Computed values

ScAlO3 perovskite in Pnma, No. 62, Rh at the Sc position, substitution level 1/8
functional: PBEsol
substitution energy: 8.41 eV

1T-ZrTe2, Pb at the Zr position, substitution level 1/9
functional: LDA
substitution energy: 3.15 eV

scheelite-type CaMoO4, Te at the Ca position, substitution level 1/8
functional: PBEsol
remark: doubtful: the cell isn't fully relaxed
substitution energy: 8.64 eV

Ag2Cu3In in P3m1, Ni substituting for Ag (site 3 of 4), 1 in 16
functional: PET-OMat-S (machine-learned potential)
substitution energy: 0.52 eV

TaCoSi in F-43m, No. 216, Nb at the Ta position, substitution level 1/8
functional: PBEsol
substitution energy: -0.03 eV

ZrPd2Sb in P63/mmc, No. 194, As at the Sb position, substitution level 1/8
functional: PET-MAD-S 1.6 (machine-learned potential)
substitution energy: -0.04 eV

TiTa3O6 in R-3, No. 148, P at the O position (4-fold site), substitution level 1/24
functional: PBEsol
substitution energy: 5.23 eV

ZrTeS4 in Pmn21, No. 31, P at the S position (site 1 of 4), substitution level 1/16
functional: rev-vdW-DF2
substitution energy: 2.34 eV